{"compound": "Sc3P2", "space_group": "Pnma", "method": "r²SCAN", "magnetic moment per atom [Bohr magnetons per atom]": 0.17}
{"compound": "ZrIn2S3", "space_group": "P2_1/m", "method": "r2SCAN+rVV10", "B/G": 1.84, "P-wave velocity V_P [km/s]": 3.06, "shear-wave speed c_s [km/s]": 1.72, "Debye sound velocity v_D [km/s]": 1.91, "Debye temperature T_D [K]": 196, "κ_min [W/(m·K)]": 0.43}
{"compound": "MgBa2SbO6", "space_group": "Fm-3m", "method": "r²SCAN", "magnetization [T]": 0.085, "DOS spin polarization at E_F [%]": -99}
{"compound": "Zr8Y", "space_group": "I4/mmm", "method": "r²SCAN", "number of interstitial electrons per formula unit": 0.04}
{"compound": "SnIn2Br2Cl2", "space_group": "C2/m", "method": "r2SCAN+rVV10 shifted to the HSE06 gap", "refractive index n_b at 589 nm": 2.53, "refractive index (589 nm, 11° from c)": 2.65, "refractive index at 589 nm in a direction 14° from the a axis": 2.92}
{"compound": "C11H10N2O2S2", "space_group": "P-1", "method": "r2SCAN+rVV10", "effective mass of holes at 16° to the a-axis [mₑ]": 3.6, "hole mass 11° off [01−1] [mₑ]": 13}
{"compound": "AlAgY", "space_group": "Imm2", "method": "r²SCAN", "heat of formation [eV atom⁻¹]": -0.47}
{"compound": "RuY2O6", "space_group": "P2_1/c", "method": "r²SCAN", "G [GPa]": 45.5, "Young's modulus (Y) [GPa]": 116, "Poisson's ratio σ": 0.27, "crystal density [g/cc]": 5.41, "bulk modulus B [GPa]": 67.9, "A_U": 2.0}
{"compound": "CeKSe2", "space_group": "R-3m", "method": "r2SCAN+rVV10", "occupied Se 4p band centre relative to the VBM [eV]": -2.65}
{"compound": "KZnPS4", "space_group": "P21/m", "method": "HSE", "calculated smallest direct band-gap energy E_g,dir [eV]": 3.25, "calculated band gap in the presence of spin-orbit coupling [eV]": 3.17}
{"compound": "Al4Pd2CaBa", "space_group": "Amm2", "method": "r²SCAN", "DOS at E_F [per eV per atom]": 0.36}
{"compound": "AlCa", "space_group": "Pbcm", "method": "r²SCAN", "400–700 nm absorption cross section per volume of a sphere in water in the small-particle limit [μm²/μm³]": 22, "700–1350 nm absorption cross section per volume of a sphere in water in the small-particle limit [μm²/μm³]": 5.1}
{"compound": "Ag5SeF2", "space_group": "Cm", "method": "r²SCAN", "average Ag Bader charge [e]": 0.39, "average Se Bader charge [e]": -0.45, "average F Bader charge [e]": -0.75}
{"compound": "C8H7CoN3OS2", "space_group": "P-1", "method": "r2SCAN+rVV10", "magnitude of the O quadrupole coupling constant [MHz]": 16.1, "highest O NQR frequency [MHz]": 4.70}
{"compound": "IrRhLu2", "space_group": "Fm-3m", "method": "r²SCAN", "spectral reflectance R(λ) at 450 nm [%]": 25, "spectral reflectance R(λ) at 550 nm [%]": 58, "spectral reflectance R(λ) at 633 nm [%]": 68, "spectral reflectance R(λ) at 650 nm [%]": 68}
{"compound": "CoHoTlCl6", "space_group": "P312", "method": "r2SCAN+U+rVV10", "remark": "4f levels left out", "hull distance [meV atom⁻¹]": 45, "crystal density [g/cc]": 4.10, "net magnetic moment excluding 4f moments [μB per formula unit]": 0.00, "E_form (SOC) [eV atom⁻¹]": -1.734}